At the DFT-r2SCAN level, Si3CGe2 [Cm] shows a cell parameter a of 12.11 Å, a lattice parameter b of 3.659 Å and a lattice parameter c of 5.172 Å.
According to DFT-PBEsol, Te substituting for Si in ZnSiO3 [Ibam] (1 in 8) has a cell parameter a of 9.219 Å, a lattice parameter b of 10.54 Å, a lattice parameter c of 5.699 Å, an average nearest-neighbor distance at the 4-coordinate dopant site of 1.957 Å and a per-atom volume change ΔV/V0 of -1.198 %.
At the DFT-r2SCAN level, ordered W₂.₅Mo₀.₅Al [P4̄m2, #115] shows a cell parameter a of 4.978 Å, a lattice parameter c of 4.946 Å, a ρ_calc of 14.49 g/cm3, a mean nearest-neighbour distance of 2.554 Å and a mean bond length at the Al site for 12-fold coordination of 2.777 Å.
According to DFT-r2SCAN, a F dopant on an O site (FO) (site 3 of 4) in mullite-type Fe₄Bi₂O₉ (1 out of 18) (remark: not the ground state) has a cell parameter a of 8.010 Å, a lattice parameter b of 8.458 Å, a lattice parameter c of 6.078 Å, an average nearest-neighbor distance at the 3-coordinate dopant site of 2.143 Å and a per-atom volume change ΔV/V0 of 0.045 %.